According to hybrid DFT (HSE06), PbCrO(BO$_{3}$) in Pnma has a computed minimum direct energy gap of 3.58 eV and a computed band gap in the presence of spin-orbit coupling of 3.21 eV.